Simulation summary

At the r2SCAN with HSE06 band edges level, Ni₃Si deposited on Si(111), with Al segregation (remark: this method failed its lab check) shows an electron injection barrier of 0.61 eV and a hole injection barrier of 0.51 eV.